Q: What does DFT-PBE give for LaIr2 (Fd-3m) (-4.5% biaxial strain in the (001) plane, other dimensions held)?
A: The energy relative to the unstrained structure is 109.0 meV atom⁻¹ and the mean in-plane stress σ∥ (positive = tensile) is -22.29 GPa.

Q: What does DFT-PBE give for Li2TaNbO6 (R3) (+3% biaxial strain in the (0001) plane)?
A: The energy relative to the unstrained structure is 11.49 meV atom⁻¹ and the mean in-plane stress σ∥ (positive = tensile) is 5.637 GPa.

Q: What does PET-OMat-S (machine-learned potential) give for Pt6 Sn1 Zn1 (P4/mmm) (+2.4% uniaxial strain along [001], other dimensions held)?
A: The energy relative to the unstrained structure is 6.371 meV atom⁻¹ and the uniaxial stress σ (positive in tension) is 5.222 GPa.

Task: estimate the CHGNet 0.3.0 (machine-learned potential) result for a 2D form of ordered MoSe1.75S0.25 (+2% biaxial strain in its plane).
Answer: energy relative to the unstrained structure 9.485 meV atom⁻¹ and average in-plane stress (tensile positive) 2.293 N/m

Task: estimate the PET-OMAD-S (machine-learned potential) result for S1 Se2 Te1 Zn4 (P3m1) (+2% biaxial strain in the (0001) plane).
Answer: energy relative to the unstrained structure 6.545 meV atom⁻¹ and mean in-plane stress σ∥ (positive = tensile) 2.246 GPa

Q: What does MACE-MPA-0+D3(BJ) (machine-learned potential) give for gamma-magnesium orthosilicate (-2.4% uniaxial strain along [110])?
A: The energy relative to the unstrained structure is 5.285 meV atom⁻¹ and the uniaxial stress σ (positive in tension) is -7.547 GPa.

Task: estimate the PET-OMAD-S (machine-learned potential) result for As1 Nb4 P5 Ta2 (Imm2) (+0.75% biaxial strain in the (001) plane).
Answer: energy relative to the unstrained structure 1.893 meV atom⁻¹ and mean in-plane stress σ∥ (positive = tensile) 2.483 GPa

Q: What does PBE+D3(BJ) give for Bi1 Na6 P1 (R-3m) (+3.6% biaxial strain in the (0001) plane, other dimensions held)?
A: The energy relative to the unstrained structure is 11.55 meV atom⁻¹ and the mean in-plane stress σ∥ (positive = tensile) is 2.040 GPa.

Q: What does EAM (force field) give for Co1 Fe2 Ni2 Pd3 (Pmmm) (-1.5% biaxial strain in the (100) plane)?
A: The energy relative to the unstrained structure is 2.309 meV atom⁻¹ and the mean in-plane stress σ∥ (positive = tensile) is -2.054 GPa.

Task: estimate the SevenNet-0 (machine-learned potential) result for LiAuF6 (R-3) (-0.8% biaxial strain in the (0001) plane).
Answer: energy relative to the unstrained structure 0.138 meV atom⁻¹ and mean in-plane stress σ∥ (positive = tensile) -0.212 GPa

Q: What does BLYP give for L11 PtCu (R-3m) (+1% biaxial strain in the (0001) plane) (remark: doubtful)?
A: The energy relative to the unstrained structure is 2.209 meV atom⁻¹.

Task: estimate the PET-OMat-S (machine-learned potential) result for rutile (titania) (-1.5% biaxial strain in the (100) plane).
Answer: energy relative to the unstrained structure 5.047 meV atom⁻¹ and mean in-plane stress σ∥ (positive = tensile) -4.982 GPa

Q: What does PET-OMat-S (machine-learned potential) give for O6 Os2 Rb1 (Fd-3m) (+3% biaxial strain in the (001) plane, other dimensions held)?
A: The energy relative to the unstrained structure is 22.55 meV atom⁻¹ and the mean in-plane stress σ∥ (positive = tensile) is 7.591 GPa.

Q: What does PET-MAD-S 1.6 (machine-learned potential) give for thortveitite-type cadmium pyrovanadate (-2.4% biaxial strain in the (001) plane)?
A: The energy relative to the unstrained structure is 4.395 meV atom⁻¹ and the mean in-plane stress σ∥ (positive = tensile) is -2.130 GPa.

Task: estimate the SevenNet-l3i5 (machine-learned potential) result for Mg6 O7 Zn1 (C2/m) (+1% biaxial strain in the (100) plane, other dimensions held).
Answer: energy relative to the unstrained structure 2.141 meV atom⁻¹ and mean in-plane stress σ∥ (positive = tensile) 3.489 GPa

Task: estimate the PET-OMat-S (machine-learned potential) result for Cu4O3 (I41/amd) (-3% biaxial strain in the (001) plane).
Answer: energy relative to the unstrained structure 7.293 meV atom⁻¹ and mean in-plane stress σ∥ (positive = tensile) -3.196 GPa

Task: estimate the PET-OMat-S (machine-learned potential) result for α-quartz silicon dioxide (P3121) (+1% biaxial strain in the (11-20) plane).
Answer: energy relative to the unstrained structure 0.802 meV atom⁻¹ and mean in-plane stress σ∥ (positive = tensile) 1.023 GPa

Q: What does PET-OMAD-S (machine-learned potential) give for Cu1 Pd3 (Cmmm) (+1.6% biaxial strain in the (001) plane)?
A: The energy relative to the unstrained structure is 5.802 meV atom⁻¹ and the mean in-plane stress σ∥ (positive = tensile) is 4.194 GPa.

Q: What does rigid-ion Morse (force field) give for Ge1 Mg2 O6 Sn1 (R3) (+0.8% uniaxial strain along [1-100])?
A: The energy relative to the unstrained structure is 0.541 meV atom⁻¹ and the uniaxial stress σ (positive in tension) is 2.030 GPa.

Q: What does DFT-PBE give for Al3 Ga1 Mg2 O8 (C2/m) (-1.6% biaxial strain in the (100) plane)?
A: The energy relative to the unstrained structure is 5.120 meV atom⁻¹ and the mean in-plane stress σ∥ (positive = tensile) is -5.150 GPa.

Q: What does SevenNet-l3i5 (machine-learned potential) give for Ge1 Si3 Ti1 V1 (C2) (-1.2% uniaxial strain along [100])?
A: The energy relative to the unstrained structure is 1.139 meV atom⁻¹ and the uniaxial stress σ (positive in tension) is -2.204 GPa.

Task: estimate the PET-MAD-S 1.6 (machine-learned potential) result for Cl4 Pb1 Sr1 (R-3m) (+3% uniaxial strain along [11-20]).
Answer: energy relative to the unstrained structure 2.377 meV atom⁻¹ and uniaxial stress σ (positive in tension) 0.888 GPa

Q: What does PET-OMat-S (machine-learned potential) give for WRu4Ir (Amm2) (-3.6% uniaxial strain along [100], other dimensions held)?
A: The energy relative to the unstrained structure is 36.32 meV atom⁻¹ and the uniaxial stress σ (positive in tension) is -23.72 GPa.

Q: What does MACE-MPA-0 (machine-learned potential) give for PtIr3GeSi3 (Pm) (+2.4% uniaxial strain along [010], other dimensions held)?
A: The energy relative to the unstrained structure is 6.420 meV atom⁻¹ and the uniaxial stress σ (positive in tension) is 5.613 GPa.

Q: What does rev-vdW-DF2 give for Ga1 In7 Se4 Te4 (Pm) (+2% uniaxial strain along [100])?
A: The energy relative to the unstrained structure is 1.772 meV atom⁻¹ and the uniaxial stress σ (positive in tension) is 0.883 GPa.

Task: estimate the Stillinger-Weber (force field) result for zinc blende ZnS (F-43m) (-0.5% biaxial strain in the (001) plane).
Answer: energy relative to the unstrained structure 0.275 meV atom⁻¹ and mean in-plane stress σ∥ (positive = tensile) -0.456 GPa

Task: estimate the rigid-ion Morse (force field) result for GeSi3O8 (C2) (-2.4% biaxial strain in the (100) plane, other dimensions held).
Answer: energy relative to the unstrained structure 1.585 meV atom⁻¹ and mean in-plane stress σ∥ (positive = tensile) -0.796 GPa

Task: estimate the PBE+D3(BJ) result for Mo3 S5 Se3 W1 (P3m1) (+1.6% biaxial strain in the (0001) plane, other dimensions held).
Answer: energy relative to the unstrained structure 7.179 meV atom⁻¹ and mean in-plane stress σ∥ (positive = tensile) 4.021 GPa

Task: estimate the PET-MAD-S 1.6 (machine-learned potential) result for C4 Pd1 Pt1 Rb4 (P-3m1) (+3% biaxial strain in the (0001) plane, other dimensions held).
Answer: energy relative to the unstrained structure 8.544 meV atom⁻¹ and mean in-plane stress σ∥ (positive = tensile) 1.598 GPa

Task: estimate the DFT-PBE result for C3 Ge1 Si3 Sn1 (Pmm2) (+1.5% uniaxial strain along [100]) (remark: doubtful).
Answer: energy relative to the unstrained structure 2.307 meV atom⁻¹

Task: estimate the PET-MAD-S 1.6 (machine-learned potential) result for cuprous sulfide (Cu2S) (I41/amd) (+2.25% biaxial strain in the (001) plane).
Answer: energy relative to the unstrained structure 3.943 meV atom⁻¹ and mean in-plane stress σ∥ (positive = tensile) 1.825 GPa

Q: What does CHGNet 0.3.0 (machine-learned potential) give for cubic cesium silver bismuth chloride (-3.6% biaxial strain in the (111) plane)?
A: The energy relative to the unstrained structure is 4.932 meV atom⁻¹ and the mean in-plane stress σ∥ (positive = tensile) is -0.705 GPa.